r2SCAN ΔSCF predicts that the (Li_i–Si_Hf) defect complex in m-hafnium dioxide (charge +1, atom: Li with 5 O at 1.90 to 2.08 Å, 1 Si at 2.43 Å and 1 Hf at 2.78 Å, part of the defect) (remark: such values missed their lab check, which had only other elements) has a Li 1s core-level binding energy shift relative to substitutional Li on the Hf site in charge state -3 of 0.66 eV, an initial-state Li 1s binding-energy shift with respect to the Li_Hf defect with charge -3 of 1.22 eV and a final-state component of the Li 1s CLS (vs. Li_Hf with q = -3) of -0.56 eV.
r2SCAN ΔSCF predicts that the (Li_Mg–F_O) defect complex in rock salt magnesium monoxide (charge 0, atom: Li with 5 O at 2.00 to 2.16 Å and 1 F at 2.34 Å, part of the defect) (remark: such values missed their lab check, which had only other elements) has a Li 1s core-level binding energy shift relative to substitutional Li on the Mg site in charge state -1 of 0.62 eV, an initial-state Li 1s binding-energy shift with respect to the Li_Mg defect with charge -1 of 0.61 eV and a final-state component of the Li 1s CLS (vs. Li_Mg with q = -1) of 0.01 eV.